| Crystal | Symmetry | System | Theory | Remark | Result |
|---|---|---|---|---|---|
| NbSi2(10-12) surface reaction NbI5* → NbI4* + I* (Si-terminated slab, 13.7 at./nm² of preadsorbed Si) | - | A = 1.53 nm² | RPBE//rev-vdW-DF2 | the surface itself rearranges; the layer has a lower arrangement that the search missed; the barrier may be too high, as the path starts above the reactants' lowest state; no saddle was found on the path | barrier along the proposed path, relative to the adsorbed reactant 0.56 eV |
| interstitial H in amorphous InGaZnO4 (cooled at 270 K/ps) | - | 168-atom sample no. 4 | HSE06 + transition-state theory with r2SCAN prefactors | a learned potential made the glass; the activation energy is too high, to judge by measurements | log10 of the diffusion pre-exponential factor D_0 in cm²/s, charge state +1, 100 to 400 °C -1.7 |
| reaction Ru(cymene)(tmm)* + O* → Ru(CH2C(CH)CH2)(cymene)* + OH* on Ru(0001) precovered with 5.0 O per nm² | - | 1.59 nm² cell, cymene: p-cymene, tmm: trimethylenemethane | rev-vdW-DF2 | - | r(C···H) of the scissile bond in the transition structure 1.56 Å; r(H···O) of the newly forming bond in the transition structure 1.28 Å; rigid-slab imaginary frequency at the first-order saddle point, given as a positive number 1380 cm⁻¹; net Bader charge of the adsorbate at the transition state -0.50 e; ZPE correction to the forward barrier -0.18 eV |
| Si (silicon) | - | cobalt substitutional (CoSi), in the q = +1 charge state | r2SCAN + T-matrix | not checked against measurements | lowest phonon scattering resonance frequency (sharp or broad) from phase-shift analysis 3.4 THz |
| A-lanthanum oxide | - | lanthanum vacancy paired with a zirconium substitutional on lanthanum (VLa–ZrLa), most stable geometry for each charge state | HSE06 | an unsure charge correction; not checked against measurements | relaxation volume (charge state -3, electron reservoir at the VBM) 6.9 Å³; relaxation volume ΔV_rel of the -3 charge state, Fermi energy at the conduction band edge 4.4 Å³ |
| first transition state in the aqueous oxidation of the Si-Ge bond of SiH2-Ge on an edge of a ten-atom cage cut from silicon and capped with H, as on a (100) face, with Si elsewhere (a cluster model of SiGe) by H2O2 | - | 3 further explicit waters, etchant at 1 mol/L, multistep oxidation; at this point: Si-O forms and 2 H transfers | B3LYP-D4/C-PCM | - | d(Si–Ge) for the bond to the leaving group 2.543 Å; imaginary frequency magnitude 498 cm⁻¹; silicon–oxygen separation along the forming bond 1.949 Å; angle θ between the incipient bond and the bond to the leaving group (LG) 169 degrees |
| the gas-phase protolysis Ir(Me-amd)(CO)2 + CH3OH → Ir(CH3O)(CO)2 + HMe-amd | - | HMe-amd: N,N'-dimethylacetamidine, Me-amd: N,N'-dimethylacetamidinate | ωB97X-D3(BJ) | - | new Ir–O bond length in the first product 1.88 Å; Mayer bond order of the new Ir-O bond in the first product 0.92; first product's Hirshfeld charge on iridium 0.15 e; distance between the newly bonded H and N atoms in the second product 1.00 Å; Mayer bond order of the second product's new hydrogen–nitrogen bond 0.97 |
| gas-phase dissociative ionization e⁻ + TiCl3(hmds) → TiCl3⁺ + hmds + 2 e⁻ | - | hmds: bis(trimethylsilyl)amido | ωB97M-V//ωB97X-D3(BJ) | not checked against measurements | 0 K thermochemical limit for the reaction 12.74 eV |
| MgO (magnesium oxide) | - | germanium substitutional on magnesium (GeMg), net magnetization 1 μB (q = +1), 0 μB (q = 0) | DD-r2SCAN | one charge is never the lowest (negative U); such barriers missed their lab check, and real ones can be far lower | classical barrier to electron trapping by the defect in charge state +1, from configuration-coordinate curves 0.69 eV; Marcus electron-capture barrier, q = +1 0.57 eV; height of the crossing point above the initial-state minimum in the configuration coordinate diagram, hole capture at q = 0 2.42 eV; hole capture barrier from Marcus theory (initial charge state 0) 1.48 eV |
| clean mixed-dimer InP(001)-2×4 | - | reaction GeH4(g) → GeH3* + H* (dissociative adsorption; GeH3 goes to the In atom and H to the P atom) at the two atoms of one dimer (bare In and bare P), simulation cell of area 2.77 nm² | rev-vdW-DF2//r2SCAN+rVV10 | not checked against measurements | energy change on reactant adsorption (adsorbed minus separated) -0.29 eV; ΔE_rxn (separated reactants → product) -0.76 eV |
| the reaction CH3CH2I* → CH3CHI* + H* on Rh(111) precovered with 3.0 PF3 per nm² | - | 1.01 nm² cell | r2SCAN+rVV10//rev-vdW-DF2 | the same calculation in rev-vdW-DF2 missed its lab check on clean surfaces' barriers; the barrier may be too high, as the path starts above the reactants' lowest state; any barrier to entering the layer is left out; only an estimate, as no saddle converged; the slab's lower magnetic state isn't used; a reactant or product has no intact minimum; further bonds break past the saddle | apparent activation barrier, referenced to the gas-phase reactant -0.89 eV |
| amorphous In-Ga-Zn oxide (In:Ga:Zn = 4:2:3) | - | O atom (bonded to 3 In and 1 Zn; 3.45 Å from the defect) at an O vacancy (charge 0; the missing O was bonded to 2 In and 1 Zn; nearest metals In at 1.8 Å, Zn at 2.0 Å, In at 2.1 Å, In at 3.5 Å and Ga at 3.5 Å) | r²SCAN | such values missed their lab check; a learned potential made the glass | C_Q (e²qQ/h) of ¹⁷O 1.74 MHz; η (EFG) 0.68 |
| Al3Sc (scandium trialuminide) | Pm-3m, no. 221 | L1_2, 8 GPa constant pressure, tensile load along [100], other stress components relaxed, stress and strain referenced to the state under pressure | r²SCAN | past the first instability in r2SCAN | minimum eigenvalue of the acoustic tensor at 17.5% tensile strain 7.2 GPa; minimum eigenvalue of the acoustic tensor at 20% tensile strain 11.3 GPa; minimum eigenvalue of the acoustic tensor at 22.5% tensile strain 11.3 GPa; minimum eigenvalue of the acoustic tensor at 25% tensile strain -0.1 GPa |
| aqueous conversion of [Ba(NO3)(H2O)8]⁺ (capped square antiprismatic, singlet, ligand bound by 1 O) to [Ba(NO3)(H2O)7]⁺ (capped square antiprismatic, singlet, ligand bound by 2 O) | - | balanced by liquid water; ligand, in any protonation state: nitrate | LC-ωPBE-D3(BJ)/SMD//B3LYP-D4 with no outer waters | not checked against measurements | standard Gibbs free energy change at 25 °C -17.8 kJ/mol |
| gaseous SiMe3(Me-amd) | - | name: (N,N'-dimethylacetamidinato)trimethylsilane | G0W0@ωB97X-D3(BJ)//ωB97X-D3(BJ) | not checked against measurements | E_B of occupied level 16 (numbered from the HOMO, degenerate levels grouped) 21.2 eV; E_B of occupied level 17 (numbered from the HOMO, degenerate levels grouped) 21.7 eV; E_B of occupied level 18 (numbered from the HOMO, degenerate levels grouped) 22.8 eV; E_B of occupied level 19 (numbered from the HOMO, degenerate levels grouped) 23.6 eV; E_B of occupied level 20 (numbered from the HOMO, degenerate levels grouped) 26.7 eV; E_B of occupied level 21 (numbered from the HOMO, degenerate levels grouped) 28.9 eV |
| an adlayer of NH2 on Al-terminated NiAl(100) | - | 1.0 nm² cell | rev-vdW-DF2 | the surface itself rearranges; at best metastable in rev-vdW-DF2 | surface work function at 13.1 adsorbates/nm² 2.51 eV; mean net charge per adsorbate from Bader analysis, coverage 13.1 per nm² -0.85 e |
| gas-phase bond fission of WCl5(OH) yielding WCl4(OH) + Cl | - | - | CCSD(T)//ωB97X-D3(BJ) | not checked against measurements; some of this molecule's thresholds have a large triples correction | D_0 2.07 eV |
| glassy Ga2O3 | - | O atom (bonded to 3 Ga; 3.75 Å from the defect) at an O vacancy (charge 0; the missing O was bonded to 3 Ga; nearest metals Ga at 1.4 Å, Ga at 1.5 Å, Ga at 2.3 Å, Ga at 3.3 Å and Ga at 3.3 Å) | LAK on r2SCAN geometries | such values missed their lab check; a learned potential made the glass | C_Q (e²qQ/h) of ¹⁷O 4.02 MHz |
| α-cristobalite SiO2(101) with 4.9 single silanols per nm² | - | band of the torsion of OH bonded to Si (one mode per cell) at the reacting site before the step O-HfCl3* + MeOH → O-HfCl2(OMe)* + HCl (earlier: HfCl4 binds at O-H and loses Cl as HCl), 1.6 nm² cell | rev-vdW-DF2 | not checked against measurements | I_IR per cell (E ⊥ surface) 3.0 km/mol |
| sinoite (disilicon dinitride oxide) | - | chromium substitutional on silicon (CrSi), charge -2, spin 2, about C1 symmetry, nucleus: O with 1 Si at 1.58 Å and 1 Cr at 1.90 Å, 1.9 Å from the atom with the most spin | PBEsol on HSE06 geometries | - | isotropic part of the ¹⁷O hyperfine tensor 2.10 MHz; axial component of the ¹⁷O hyperfine tensor, (A∥ − A_iso)/2 1.70 MHz; ¹⁷O quadrupole coupling constant -2.10 MHz; spin-up minus spin-down electron count in the atom's Voronoi cell 0.087 electrons |
| quartz-type germanium dioxide | - | diffusion of interstitial palladium, path: the lowest for long-range travel along one line, charge +2 | HSE06 | a rival form or path lies close; not checked against measurements | activation volume for migration (positive when the barrier increases with pressure) 3.7 Å³; slope of migration energy vs. tensile biaxial strain in the (001) plane 14 meV/%; smallest signed change in migration barrier per unit tensile strain over all orientations, uniaxial stress along [100] -8 meV/%; maximum strain derivative of the migration barrier over orientations, uniaxial stress along [100] (tensile strain positive) 17 meV/% |
| polar orthorhombic hafnium oxide | Pca2_1, no. 29 | silicon substitutional on hafnium paired with a nitrogen substitutional on oxygen (SiHf–NO), charge +1, at a 3-fold site of O, C1 symmetry, local vibrational mode: the 3rd highest of 3 | r²SCAN | its lab check passed, but had no case like this; may lie within the host's longitudinal optical band | vibrational frequency in the harmonic approximation 829 cm⁻¹; harmonic wavenumber for ²⁸Si → ³⁰Si isotopic substitution at the Si atom of the defect 825 cm⁻¹; ν̃_harm (¹⁴N → ¹⁵N at the defect's N) 823 cm⁻¹; harmonic wavenumber after ¹⁶O → ¹⁸O isotopic substitution of one oxygen atom 1.67 Å from the defect's silicon 809 cm⁻¹ |
| B3-type GaN with cation-site occupancies of 4.17% Li and 8.33% Si | - | zero stress, one Ga42Si4Li2N48 special quasirandom structure (SQS) | r2SCAN+rVV10 | - | ECN(Ga) 3.9; average bond length l_av of Ga 1.938 Å; ECN(Li) 4.0; average bond length l_av of Li 2.008 Å; ECN(Si) 3.9; average bond length l_av of Si 1.773 Å |
| gaseous GeMe3(NC4H8) | - | name: trimethyl(pyrrolidino)germane | G0W0@ωB97X-D3(BJ)//ωB97X-D3(BJ) | - | E_B of occupied level 13 (numbered from the HOMO, degenerate levels grouped) 18.9 eV; E_B of occupied level 14 (numbered from the HOMO, degenerate levels grouped) 19.1 eV |
| amorphous As2Se3 | - | reaction Se-Se + HCl → Se-Cl + H-Se of one molecule with one Se-Se bond, at one 2.35 Å bond picked as typical, with the attacked Se bonded to 1 Se and 1 As, and the leaving Se to 1 Se and 1 As at an angle of 103° to the bond | r2SCAN+rVV10 | a learned potential made the glass; other bonds change too; rough, as the saddle's unstable mode wasn't resolved | zero-point correction to E_TS, with the free gas and the empty glass as reference 0.03 eV |
| reactant complex of the gas-phase reaction Mo(MeCp)(CO)(NO) + SiF(OH)(OSiH3)2 → MoH(OSiF(OSiH3)2)(MeCp)(CO)(NO) | - | singlet; second reactant: a molecular model of a silanol beside a fluoride; surface modeled: silica | ωB97X-D3(BJ) | - | H-O bond length (bond that breaks during the reaction) 0.96 Å; MBO(H–O) for the bond broken during the reaction 0.93; Mo–H separation for the bond created by the reaction 4.93 Å; Mo-H Mayer bond order (bond formed by the reaction) 0.00; Mo–O separation for the bond created by the reaction 4.38 Å; Mo-O Mayer bond order (bond formed by the reaction) 0.00 |
| Ni(CH2CHCH2)2* → Ni(CH2CHCH2)(CH2CCH2)* + H* step on Ni-terminated δ-Ni2Si(100), indexed with b < a < c, at an I precoverage of 4.8 nm⁻² | - | A = 1.05 nm² | optB88-vdW//rev-vdW-DF2 | the same calculation in rev-vdW-DF2 missed its lab check on clean surfaces' barriers; the barrier may be too high, as the path starts above the reactants' lowest state; the layer rearranges into a higher form than its reference, and a lower one may exist | apparent activation barrier, referenced to the gas-phase reactant 0.57 eV |
| Ge (germanium) | - | iridium substitutional (IrGe), at the measured lattice, charge -1, atom: Ge with 1 Ir at 2.35 Å and 3 Ge at 2.44 to 2.49 Å, 2.3 Å from the defect | HSE06 ΔSCF on r2SCAN geometries | such values missed their lab check; the ground state's spin is unsure; one k-point can split like atoms by about 0.3 eV | Ge 2p core-level shift relative to the perfect crystal -0.40 eV |
| α-Al2O3 | R-3c | Mg on Al's site next to Si on Al's site, charge -1, spin 1/2, about C1 symmetry | HSE06 | this charge is never the stable one | net unpaired spin on all aluminum atoms combined 0.03 electrons; net unpaired spin on all magnesium atoms combined 0.00 electrons; net unpaired spin on all oxygen atoms combined 0.45 electrons; net unpaired spin on all silicon atoms combined 0.52 electrons |
| gas-phase ligand-exchange reaction GaH2F + SiH4 → GaH3 + SiH3F | - | - | r2SCAN-D4//ωB97X-D3(BJ) | not checked against measurements | enthalpy of reaction at 298 K -18.7 kJ/mol |
| tetragonal strontium titanate | I4/mcm, no. 140 | platinum substitutional on titanium (PtTi), charge -1, spin 1/2, about C1 symmetry, nucleus: Ti with 6 O at 1.81 to 2.06 Å, 3.94 Å from the atom with the most spin | DD-PBE0 on HSE06 geometries | some of the distortion may be the host's own | spin-up minus spin-down electron count in the atom's Voronoi cell 0.053 electrons |
| orthorhombic Hf0.5Zr0.5O2(100) on amorphous SiO2 | - | Zr atom (bonded to 6 O at 2.10 to 2.30 Å and 1 Cl at 2.42 Å; bonded to the added Cl; 1.7 Å into the orthorhombic Hf0.5Zr0.5O2 from the interface) at an O vacancy with added Cl (charge 0; spin moment 1 μB; 0.6 Å into the orthorhombic Hf0.5Zr0.5O2 from the interface) in a stack | PBEsol ΔSCF on HSE06 geometries | atoms' shifts narrowly missed their lab check; one small model of the interface; the alloy is an ordered stand-in | initial-state term of the Zr 3d binding-energy shift relative to the average line in the orthorhombic Hf0.5Zr0.5O2 without the defect -0.69 eV; final-state contribution to the Zr 3d core-level shift relative to the average line inside defect-free orthorhombic Hf0.5Zr0.5O2 -0.70 eV |